1. NiSnO3 in R-3: TASK magnetic moment 0.00 μB per atom
2. Mn2IrCo in C2/m, at p = 7.5 GPa: LDA (remark: not the ground state) magnetic moment 0.00 μB per atom
3. MoV3Se8 in C2/m, (001) in-plane biaxial strain of -2.4%: r²SCAN magnetic moment 0.35 μB per atom
4. infinite-layer SrFeO2 in P4/mmm, spins ferromagnetic: optB88-vdW magnetic moment 0.80 μB per atom
5. K4CdNi3F12 in R-3m: PBE+U magnetic moment 0.30 μB per atom
6. Fe3Cu4In in Pmmm, at the lattice parameters of Fe3Rh4In: LDA magnetic moment 1.02 μB per atom
7. CsFe2SiAs in I4mm, (001) in-plane biaxial strain of +0.5%: PBEsol magnetic moment 0.47 μB per atom
8. Fe3Co4Ni in Amm2: PW91 magnetic moment 1.78 μB per atom
9. CaFe2In3Al6 in P6/mmm: PBE magnetic moment 0.00 μB per atom
10. K2ReF4Cl2 in P4/mmm, at p = 3 GPa: vdW-DF-cx magnetic moment 0.31 μB per atom
11. Mn2AuAl in P4/mmm: LDA magnetic moment 0.00 μB per atom
12. BiMnS3 in C2/m: r²SCANh magnetic moment 0.00 μB per atom
13. ErZn5 in P6/mmm, -1% uniaxial strain along [0001]: PBE (remark: doubtful: the cells may be in different spin or electronic states, so their differences needn't come from the stated change) magnetic moment 0.43 μB per atom
14. Cs2LiMnF6 in Fm-3m: PBEsol magnetic moment 0.40 μB per atom
15. Mn5Tl3O14 in P31m: PBE+U magnetic moment 0.46 μB per atom
16. NiO in Fm-3m: PBE (remark: not the ground state) magnetic moment 0.87 μB per atom